Simulation summary

monoclinic hafnium(IV) oxide, nearest-neighbor Li_{i}–Al_{Hf} pair, charge +1, spin 1/2, about C1 symmetry, nucleus: Hf with 7 O at 2.05 to 2.23 Å, 2.2 Å from the atom with the most spin / r²SCAN on HSE06 geometries (remark: the isotropic part lacks core polarization) / isotropic hyperfine coupling constant of ¹⁷⁷Hf: -20.2 MHz / axial part (A∥ − A_iso)/2 of the ¹⁷⁷Hf hyperfine tensor: 0.86 MHz